Computed values

crystal, symmetry, system, method, remark, ballistic conductance per unit width for a Fermi level shift of -0.2 eV [G₀/nm], ballistic conductance per unit width for a Fermi level shift of -0.1 eV [G₀/nm], ballistic conductance per unit width for a Fermi level shift of +0.1 eV [G₀/nm], ballistic conductance per unit width for a Fermi level shift of +0.2 eV [G₀/nm]
tantalum carbide, "Fm-3m, no. 225", "self-supporting film (orientation (111), thickness 0.64 nm), conduction along [10-1] at 300 K, 5 layers of atoms, each face ending in tantalum", PBEsol + non-self-consistent spin-orbit coupling on rescaled r²SCAN geometries, not checked against measurements, 9.03, 9.42, 6.07, 5.75
cobalt, "Fm-3m, no. 225", "self-supporting film (orientation (111), thickness 4 nm), 20-monolayer film, J ∥ [1-21], 300 K", r²SCAN on rescaled PBEsol geometries, not checked against measurements; a lower magnetic state may have been missed, 56.4, 56.5, 57.1, 58.4